First-principles data

## Ba2CaCu2Si2 (P-3m1)
r2SCAN+rVV10 results
mass per unit volume: 4.26 g/cm³
cohesive energy (E_coh): 3.87 eV per atom

## Ti4BeGe5Sb2 (Amm2, orthorhombic)
r2SCAN meta-GGA results
mass per unit volume: 6.61 g/cm³
formation energy with respect to competing phases: 59 meV atom⁻¹
cohesive energy (E_coh): 4.31 eV per atom
DOS at EF: 0.49 per eV per atom

## TiHg2 (I4/mmm), (105) surface
r2SCAN meta-GGA results
E_vac − EF: 4.20 eV

## LaMg2Zn4 (2 1 1) surface (I4/mmm, tetragonal)
r2SCAN meta-GGA results
specific surface energy: 0.96 J/m2